DFT results

Compound  Space group  Case  Method  Remark  WF [eV]
WMoS3Te  -  tantalum dopant on a tungsten site in a sheet, 16.7% Ta substitution  r²SCAN  doubtful  5.9
NiCu2  -  (111) film, about 13 Å thick, with V for the outermost Cu  PBE  -  4.1
HfNi2Si2  I4/mmm, tetragonal  (100) surface plane, thickness t = 3.8 Å  PBE  -  4.4
gallium monosulfide (GaS)  -  arsenic dopant on a sulfur site in a sheet, 25% As-doped, at an in-plane biaxial strain of +1.2%  PBE  doubtful  5.7
niobium disilicide (NbSi2)  -  (0001)-oriented slab, ~9 Å thick, outermost Nb replaced by V  PBEsol  -  4.2
ThCd3  -  (0001)-oriented slab, ~10 Å thick, outermost Cd replaced by Zn  r2SCAN+SOC  -  3.4
α-nickel sulphide  -  (10-10) surface plane, thickness t = 8.8 Å  PBE  -  5.2
RbKRe4As4  C2/m  (010) surface, 5.9 Å film  LDA  -  4.1
ReRu3  P63/mmc  (0001) surface, 8.7 Å film  PBE  -  4.9
Hf2VS3Te3  Cm, monoclinic  freestanding sheet, number of layers: 2  rev-vdW-DF2  doubtful  5.3
ZrTiN2  P4/mmm  (110) surface, 6.7 Å film  PBE  -  2.5
WMoSi4  Imma, orthorhombic  (110) surface plane, thickness t = 7.8 Å  r2SCAN+SOC  -  4.9